amorphous SiBCN with 8% H (modelled as Si28B24N54C8H10), one triplet O2 molecule, at one cell's lowest site, centred 2.82 Å from the nearest atom of the undisturbed glass, closest contact O to H 2.57 Å
functional: rev-vdW-DF2 on r²SCAN+rVV10 geometries
remark: not checked against measurements; the glass is a bond-switching model; the search can miss sites where the gas takes an electron or reacts
gas insertion energy E_ins (w.r.t. the free gas, negative for binding): -0.34 eV

amorphous SiOC (9 at.% C, no H, modeled as Si₄₂C₁₀O₆₄), one He atom, most favorable site in one cell, center to nearest glass atom 3.01 Å before insertion, shortest contact after insertion 3.01 Å for He–O
functional: rev-vdW-DF2 on r²SCAN+rVV10 geometries
remark: not checked against measurements; the glass is a bond-switching model
gas insertion energy E_ins (w.r.t. the free gas, negative for binding): -0.06 eV

tetragonal Ti₂N (No. 136), Mn substituting for N, chemical-potential range limited by precipitation of the pure elements or by vacancies forming spontaneously, without other compounds as competing phases
functional: r2SCAN
remark: not checked against measurements
solution energy of Mn under Ti-rich conditions, relative to bulk Mn: 2.65 eV
solution energy of Mn under N-rich conditions, relative to bulk Mn: 7.05 eV

an extra Ga atom in amorphous AlN, charge +2, Fermi level at mid-gap, mean over cells' lowest sites
functional: HSE06 on r²SCAN geometries
remark: not checked against measurements; a learned potential made the glass; charge or spin leaves the guest in some cells
solution energy relative to an isolated Ga atom: -0.72 eV